Computed values

Mn2CrSe4 [P-1] | r²SCAN | magnetization M 0.00 μ_B/atom
UFe8Al4 [I4/mmm] | r²SCAN | magnetization M 1.22 μ_B/atom